compound & symmetry & system & functional & remark & result \\
\hline
Cu$_{4}$RuTa & F$\bar{4}$3m & - & MACE-MPA-0 (machine-learned potential) & - & volume 13 Å³/atom \\
ZrHf$_{3}$Se$_{6}$Te$_{2}$ & P2/m & neutral interstitial Se, 24-atom simulation cell, with respect to the elemental phases & HSE06+D3(BJ) & doubtful: it includes the strain energy of another functional's geometry & defect formation energy 1.2 eV \\
Ge$_{4}$S$_{2}$SeTe(11$\bar{2}$0) surface & R3m & 3.9-Å-thick slab & DFT-PBEsol & - & electron affinity 3.9 eV \\
ZnCd$_{2}$MgO$_{4}$ & Cm & La-on-Mg substitution (site 1 of 2), site fraction 1/4 & DFT-HSE06 & doubtful: it includes the strain energy of another functional's geometry & substitution energy -1.5 eV \\